With rev-vdW-DF2, we obtain for solid C24H43O5Sb (SMILES CC[O][Sb]12([O]C(C(C)(C)C)=CC(C(C)(C)C)=[O+]1)[O]C(C(C)(C)C)=C[C-](C(C)(C)C)[O]2) (molecular crystal, space group C2/c, 4 formula units per primitive cell, an ordered model of a disordered crystal) a Sb-O bond length (avg.) of 2.195 Å, a shortest intermolecular Sb···H distance of 3.13 Å, a shortest intermolecular Sb···C distance of 3.74 Å and a shortest H···H contact between neighboring molecules of 2.11 Å.